Simulation summary

compound; symmetry; system; method; remark; calculated largest gap near EF [eV]; calculated HOMO-LUMO energy gap ΔEHL [eV]
BeZn4S5; R3m; Au substituting for Zn (site 1 of 4), 1 in 12; HSE06; doubtful: a missing or small moment may come from starting with too little spin, or none; 2.704; 0.000